Calculated properties

HSE06 run on CaZn2P2 [P-3m1] finished: calculated lowest direct bandgap = 1.995 eV
GGA-PBEsol run on lanthanum scandate [P-6m2] finished: minimum optical phonon frequency ω_min at the Γ point (imaginary modes negative) = 110.1 cm^-1, mean electronic dielectric constant ε∞ = 4.006, mean κ_lat (T = 300 K) = 9.947 W m⁻¹ K⁻¹, lattice contribution to the thermal conductivity normal to the c axis at 300 K = 8.935 W m⁻¹ K⁻¹, κph ∥ c at 300 K = 11.97 W m⁻¹ K⁻¹, mean phonon thermal conductivity κph at 300 K, excluding phonon-isotope scattering = 9.950 W m⁻¹ K⁻¹
GGA-PBE run on TiCu [Pmma] finished: total magnetic moment per atom = 0.00 μ_B/atom
PET-MAD-S 1.6+D3(BJ) (machine-learned potential) run on GaAl2BN4 [I-42m] finished: elastic tensor component C44 = 208.8 GPa, polycrystalline Poisson's ratio ν (Hill average) = 0.228, empirically estimated Vickers hardness = 22.89 GPa, vL (polycrystal) = 10.02 km s⁻¹, aggregate shear-wave velocity VS = 5.952 km s⁻¹, Debye temperature from elastic constants = 935.0 K
GGA-PBEsol run on L12 HfRh3, -3.6% biaxial strain parallel to (001), zero out-of-plane strain finished: product of resistivity and electron mean free path in the ab plane = 6.745 10⁻¹⁶ Ω m², (ρλ)_c = 7.294 10⁻¹⁶ Ω m², strain energy = 73.33 meV per atom, direction-averaged in-plane stress σip (positive for tension) = -24.35 GPa
GGA-PBEsol run on LuAg [Pm-3m] finished: electron-phonon interaction constant lambda = 0.282, electronic MFP λe (T = 300 K) = 9.015 nm
r2SCAN+D3(BJ)-ATM run on D022 VAl3 [I4/mmm] finished: mean Fermi velocity ⟨vF⟩ = 2.259 10⁵ m/s
GGA-PBEsol run on TiCu2Al [Fm-3m] finished: elastic tensor component C44 = 109.4 GPa, polycrystalline Poisson's ratio ν (Hill average) = 0.311, vL (polycrystal) = 6.077 km s⁻¹, aggregate shear-wave velocity VS = 3.183 km s⁻¹, Debye temperature from elastic constants = 448.2 K